Computed values

Crystal; Symmetry; Functional; net magnetization [μ_B/atom]
Cs₂KCr₂Cl₇; I4/mmm; r2SCAN+U+rVV10; 0.67
Cs₃Rb₂OsO₆; C2/m; r2SCAN meta-GGA; 0.08
FePd₉Ga₂; P4/mmm; r2SCAN meta-GGA; 0.00
ScHf₄Co₅; P4/mmm; r2SCAN meta-GGA; 0.41
Cu₃Cr₄S₈; R3m; r2SCAN meta-GGA; 0.73
Ag3MnF6; P21/c; r2SCAN+U; 0.40
K₂Li₂US₄; C2/m; r2SCAN meta-GGA; 0.22
Sc₈Ni₂In; C2/m; r2SCAN meta-GGA; 0.00